Calculated properties

Formula  Case  Theory  Remark  ZPE correction to the sublimation energy [kJ/mol]
solid B3N3Cl6 (SMILES ClB1N(Cl)B(Cl)N(Cl)B(Cl)N1Cl)  molecular crystal, space group R3, 1 formula unit per primitive cell  rev-vdW-DF2  this method missed its lab check on differences between like compounds  -2.6